Computed values

With optB86b-vdW, we obtain for monoclinic PdNiGeSi (space group #6) a calculated bandgap energy of 0.00 eV.
Calculations on hexagonal CoBC (space group #187) (at p = 1.5 GPa) with PBE yield a relative volume variation of -0.766 %.
With PBE, we obtain for rhombohedral Na3GdBr6 (space group #146) (uniaxially strained by +0.75% along [0001]) a net magnetic moment μ of 0.70 Bohr magnetons per atom.
Calculations on rhombohedral MgCd2Zn2O5 (space group #160) with PBE yield a me* of 0.09 m_e.
With PBE+D3(BJ), we obtain for hexagonal WVO4 (space group #187) a net magnetic moment μ of 0.10 Bohr magnetons per atom.
Calculations on tetragonal FePt2 (space group #139) (at the lattice parameters of FeNi2) with PW91 yield a density of states N(E) averaged over approximately EF ± 0.2 eV of 0.999 states/eV per atom, a mean Fermi speed of 4.369 10⁵ m/s, a spin polarization near EF of 22.50 % and a maximum spin magnetic moment on a single atom of 2.086 Bohr magnetons.
With PBE, we obtain for monoclinic PtPd2NiGe4 (space group #6) (-4.5% equibiaxial strain in (001), other strain components zero) a density of states N(E) averaged over approximately EF ± 0.2 eV of 0.315 states/eV per atom, an E_strained − E_unstrained of 69.84 meV/atom and an average in-plane stress (tensile positive) of -17.35 GPa.
With MACE-MPA-0 (machine-learned potential), we obtain for rhombohedral ordered Cd0.5Zn0.5O (space group #166) an energy relative to the P-4m2 phase of 74.71 meV/atom.